1. CaMg7Se8 (F-43m, no. 216): MS2 (remark: doubtful: it includes the strain energy of another functional's geometry) ΔH_mix relative to MgSe (F-43m) and CaSe (F-43m) 21.76 meV/atom